First-principles data

* Si: silicon with 1 Ga, 1 N and 2 H added, and 1 Si removed, structure 08e533: r2SCAN meta-GGA energy relative to the starting structure -0.35 eV